Computed values

KO2RbTl2 in Cm, No. 8, under biaxial strain of -2.4% in the (010) plane
functional: TPSSh
calculated smallest direct gap: 2.418 eV

hawleyite (CdS), under biaxial strain of +0.5% in the (110) plane
functional: hybrid DFT (HSE06)
calculated smallest direct gap: 1.861 eV
measured: unstrained CdS (sphalerite, F-43m): band gap 2.42 eV (298 K)